[rev-vdW-DF2] c-C(CH₂CH₃)CH₂CH₂CH₂CH/Rh(100): shortest bond from adsorbate C to surface Rh = 2.14 Å, longest C-C bond length within the adsorbate = 1.53 Å